{"formula": "pristine Cu(100)", "case": "surface Cu atom (bonded to H and 8 Cu; level with the adsorbate-free surface's top heavy atom; one of 4 alike) beside the adsorbed product of the step H2O → OH* + H* (H2O dissociates at a bond to H), adsorbed at an areal density of 0.99/nm²", "xc": "r2SCAN on r2SCAN+rVV10 geometries", "remark": "the product may have lower forms", "atoms-in-molecules (AIM) charge on Cu in the ground state [e]": 0.05, "Bader charge on Cu in the core-hole state, including the charge of the hole [e]": 0.51}
{"formula": "formation of Al(N(CH3)2)* and (Cp)* from Al(N(CH3)2)(Cp)* on RuAl(110) with a terminating layer of Al and Ru atoms", "xc": "RPBE//rev-vdW-DF2", "remark": "an adsorbate's ring lies on the surface, and has nearly left its metal; the top lies below the separated reactants or products", "activation energy from the adsorbed reactant [eV]": -0.03}